PBEsol predicts that AsPRh2Zr2 in P-4m2, no. 115 has a static dielectric constant κ of 22.3.
r²SCAN predicts that SSeSr6Te4 in C2/m, no. 12 has a static dielectric constant κ of 10.9.
r²SCAN predicts that CdMg2S2Se2Zn in C2, no. 5 has a static dielectric constant κ of 7.9.
r²SCAN gives AgBr6Fr2Lu in Fm-3m, no. 225 (-0.75% uniaxial strain along [110]) a static dielectric constant κ of 8.9.
r²SCAN predicts that Ag2F6Pt in R-3, no. 148 has a static dielectric constant κ of 6.4.
LDA gives O2Sr in Cmcm, no. 63 (-3% uniaxial strain along [100]) a static dielectric constant κ of 6.6.
PBEsol predicts that FNaPbTe in P4/nmm, no. 129 (at 6 GPa) has a static dielectric constant κ of 32.6.
PBEsol gives O8ScV2Y in I-4, no. 82 (-0.75% biaxial strain in the (001) plane) a static dielectric constant κ of 21.0.
PBEsol gives tetragonal scheelite BiO4V in I41/a, no. 88 (-1.5% biaxial strain in the (110) plane) a static dielectric constant κ of 45.4. As measured, unstrained BiO4V (monoclinic scheelite) has a static permittivity of 68 (ceramic, at microwave frequency).
r2SCAN+D3(BJ) gives FOSr in C2/m, no. 12 a static dielectric constant κ of 7.1.
r²SCAN predicts that BaC2MgO6 in R-3, no. 148 (on the lattice of SrMgC2O6) has a static dielectric constant κ of 8.6.
PBEsol gives Ga2SeTe2 in Imm2, no. 44 (+2% biaxial strain in the (001) plane) (remark: doubtful) a static dielectric constant κ of 13.8.
PBEsol predicts that B2CaGeO6 in R-3, no. 148 has a static dielectric constant κ of 9.3.
r²SCAN predicts that 1:2 ordered perovskite Ba3CaO9Ta2 (+1.5% shear strain between [1-100] and [11-20]) has a static dielectric constant κ of 46.2. In the lab, unstrained Ba3CaO9Ta2 (perovskite, P-3m1) shows a static permittivity of 30 (ceramic, microwave, 7 GHz).
r2SCAN+D3(BJ)-ATM gives LaAgOSe in P4/nmm (-1% uniaxial strain along [001]) a static dielectric constant κ of 20.4.
r²SCAN gives Ba3S4Sr in R-3m, no. 166 (on the lattice of SrPb3S4) a static dielectric constant κ of 10.3.
r²SCAN gives Ca4Li2NPSe2 in I4/mmm, no. 139 a static dielectric constant κ of 43.0.
PBEsol gives ScAl2N3 in Imm2 a static dielectric constant κ of 10.5.
r2SCAN+D3(BJ)-ATM gives CsRbLi2Te2 in P4mm (on the lattice of CsRbLi2Se2) a static dielectric constant κ of 6.7.
r²SCAN predicts that MgO2Sr in P4/nmm, no. 129 (on the lattice of BaMgO2) has a static dielectric constant κ of 43.2.
PBEsol gives ScGaBi2S6 in Pm (remark: doubtful) a static dielectric constant κ of 37.0.
r²SCAN predicts that Mg2CdZn2Te5 in I-4m2 has a static dielectric constant κ of 9.2.
PBEsol predicts that NaHSe in P21/m has a static dielectric constant κ of 8.6.
r²SCAN predicts that AsBr3Ca3 in Pm-3m, no. 221 has a static dielectric constant κ of 9.9.